WNi₃Pt₃Cu₅ intermetallic (space group Cm) by DFT (r2SCAN) => energy of mixing from WPt6Cu5 and WNi6Cu5 in the Cmmm structure -1.937 meV/atom
WNi₅PtCu₅ intermetallic (space group Cm) by DFT (PBEsol) => energy of mixing from WPt6Cu5 and WNi6Cu5 in the Cmmm structure -2.643 meV/atom